{"compound": "clean Ru(0001) vs. a-Si₃N₄ bearing 4.3 NH₂/nm² and 4.3 NH/nm²", "system": "initial uptake of tricarbonyl(2,3-dimethylbutadiene)ruthenium after the inhibitor aniline (100 Pa; a layer with a one-molecule gap in each cell wherever it stays), precursor at 10 Pa", "method": "transition-state theory on r²SCAN+rVV10 (no better than guessing on published processes)", "remark": "this method missed its lab check on sticking probabilities; first steps on ideal surfaces, not a film's selectivity; one patch of a glass that a learned potential made; the slab has a lower form; this approach missed its lab check on selectivity; uptake on Ru(0001) may be too high", "orders of magnitude by which uptake on Ru(0001) is faster than on Si₃N₄ at 150 °C": 17.0, "orders of magnitude by which uptake on Ru(0001) is faster than on Si₃N₄ at 250 °C": 14.6, "orders of magnitude by which uptake on Ru(0001) is faster than on Si₃N₄ at 350 °C": 12.9}